Calculated properties

With B3LYP-D4/C-PCM with no outer waters, we obtain for aqueous [Pd(CH2N5)(CH3N5)(OH)(H2O)] (square planar, singlet, ligand bound by 2 ring N, protonated at ring N; ligand, in any protonation state: 5-aminotetrazolate) a maximum harmonic frequency ω_max of 3767 cm^-1.
With B3LYP-D4/C-PCM with no outer waters, we obtain for aqueous [Ti(C6H4O2)(OH)(H2O)4]⁺ (pentagonal bipyramidal, singlet, ligand bound by 2 phenolic O; ligand, in any protonation state: catecholate) a maximum harmonic frequency ω_max of 3828 cm^-1.
Calculations on the aqueous species TiCl₂(OH)₂(H₂O)₂⁻ (distorted octahedral geometry, doublet spin state) with B3LYP-D4/C-PCM with no outer waters yield a maximum harmonic frequency ω_max of 3826 cm^-1.